| Compound | Functional | Remark | Rate per path of the adatom exchange mechanism with a surface-layer atom at 25 °C [s⁻¹] | Rate per path of the adatom exchange mechanism with a surface-layer atom at 100 °C [s⁻¹] | Rate per path of the adatom exchange mechanism with a surface-layer atom at 250 °C [s⁻¹] | Rate per path of the adatom exchange mechanism with a surface-layer atom at 400 °C [s⁻¹] |
|---|---|---|---|---|---|---|
| lone Ir adatom on an In-doped Ir(111) surface (1/4 of top-layer sites substituted) | transition-state theory on r2SCAN+rVV10 | not checked against measurements; the added element's arrangement is assumed; the prefactor is assumed, and may be tenfold off | 1.2e-08 | 0.00012 | 4.8 | 1700 |
| W monomer on Mo(110) with a quarter of the first-layer atoms replaced by Si | transition-state theory on RPBE with r2SCAN+rVV10's prefactor | not checked against measurements; the added element's arrangement is assumed; the prefactor is assumed, and may be tenfold off | 12 | 2400 | 970000 | 2.8e+07 |
| one Ir adatom on the Cu(100) surface biaxially compressed by 1.5% | transition-state theory on r2SCAN+rVV10 | not checked against measurements; the prefactor is assumed, and may be tenfold off | 0.0036 | 3.6 | 9400 | 740000 |
| lone W adatom on an Mg-doped W(110) surface (1/4 of top-layer sites substituted) | transition-state theory on PBEsol with r2SCAN+rVV10's prefactor | not checked against measurements; the added element's arrangement is assumed; the prefactor is assumed, and may be tenfold off | 7.6e-30 | 2e-21 | 8e-12 | 1.7e-06 |
| Mo monomer on Ru(0001) with a quarter of the first-layer atoms replaced by Au | transition-state theory on RPBE with r2SCAN+rVV10's prefactor | not checked against measurements; the added element's arrangement is assumed; the prefactor is assumed, and may be tenfold off | 1e-17 | 9.5e-12 | 6.1e-05 | 0.36 |
| single molybdenum atom on the (101̄0) face of cobalt | transition-state theory on RPBE | the same calculation in r2SCAN+rVV10 missed its lab check on barriers; functionals disagree on its spin; the prefactor is assumed, and may be tenfold off | 0.0045 | 4.8 | 14000 | 1.1e+06 |
| a single Cu adatom on Ta(110) with Au in a quarter of its top layer | transition-state theory on RPBE with r2SCAN+rVV10's prefactor | not checked against measurements; the added element's arrangement is assumed; the prefactor is assumed, and may be tenfold off | 1.9 | 520 | 310000 | 1.1e+07 |
| lone Al adatom on an Si-doped Al(111) surface (1/4 of top-layer sites substituted) | transition-state theory on r2SCAN+rVV10 | not checked against measurements; the added element's arrangement is assumed; the prefactor is assumed, and may be tenfold off | 610 | 55000 | 9.5e+06 | 1.6e+08 |
| lone Rh adatom on an Ge-doped Rh(111) surface (1/4 of top-layer sites substituted) | transition-state theory on RPBE with PBEsol's prefactor | not checked against measurements; the added element's arrangement is assumed; the prefactor is assumed, and may be tenfold off | 8.2e-05 | 0.18 | 1100 | 140000 |